We ran transition-state theory on r2SCAN+rVV10 (no better than guessing on published processes) on the initial uptake of HfCl4 after the inhibitor butyl(dimethylamino)dimethylsilane (100 Pa; a full layer wherever it stays) on pristine Cu(111) compared to a-SiO2 with a surface OH density of 4.1 per nm² (10 Pa precursor partial pressure) (remark: this method missed its lab check on sticking probabilities; first steps on ideal surfaces, not a film's selectivity; one patch of a glass that a learned potential made; the limits are for a further step that takes 1 s or no time; the slab has a lower form; this approach missed its lab check on selectivity; uptake on Cu(111) is rough; uptake on SiO2 may be too high) and found that its lower bound on log10(r_uptake on Cu(111) / r_uptake on SiO2) at 150 °C is -0.9, its lower bound on log10(r_uptake on Cu(111) / r_uptake on SiO2) at 250 °C is -3.0, its lower bound on log10(r_uptake on Cu(111) / r_uptake on SiO2) at 350 °C is -2.6, its upper limit of the log10 uptake-rate ratio Cu(111)/SiO2 at 150 °C is 4.7, its upper limit of the log10 uptake-rate ratio Cu(111)/SiO2 at 250 °C is 4.2 and its upper limit of the log10 uptake-rate ratio Cu(111)/SiO2 at 350 °C is 4.6.